a near-interfacial O_i defect in the Al₂O₃-on-4H-SiC(0001) structure (5.2 Å into the amorphous Al2O3 from interface 2, the C face, (000-1), of 4H-SiC against Al2O3, bonded to 2 Al at charge 0, bonded to 3 Al at charge -2, Fermi level at the VBM of 4H-SiC, against O2 molecules) was studied in r²SCAN (remark: one site in one model; the defect moves or rebonds away from this site; not checked against measurements), where its formation energy of the defect with charge q = 0 equals 0.50 eV.
TS2 (Si(OH)F₂-OSiH₃ + H₃PO₄, Si–O cleavage, SiO₂ cluster model, aq.) (4 further explicit waters, etchant at 1 mol/L, associative path; at this point: H transfer) was studied in B3LYP-D4/C-PCM, where its Si(central)–O(leaving) bond length equals 1.819 angstrom and its unsigned wavenumber of the imaginary mode equals 485 cm-1.
An ordered monolayer of the phosphonic acid C11H25O4P (R-PO(OH)2 → RPO3H* + ½ H2, R = 11-hydroxyundecyl) on clean TiN(100) surface was studied in optB88-vdW on rev-vdW-DF2 geometries (remark: this kind of calculation missed its lab check), where its grafting density σ with minimum energy per molecule (σ = 3.2, 3.74 or 4.48) equals 4.48 molecules/nm².
Rh at the Al position in sapphire (Al₂O₃) (charge +1, spin 1/2, about C1 symmetry, nucleus: O with 3 Al at 1.86 to 2.01 Å and 1 Rh at 1.95 Å, 1.95 Å from the atom with the most spin) was studied in PBEsol on HSE06 geometries, where its isotropic part of the ¹⁷O hyperfine tensor equals -4.49 MHz, its electron–nuclear dipolar coupling constant T for ¹⁷O (A∥ = A_iso + 2T) equals -12.6 MHz, its ¹⁷O NQCC equals -4.42 MHz and its Voronoi atomic spin population ρ equals 0.074 electrons.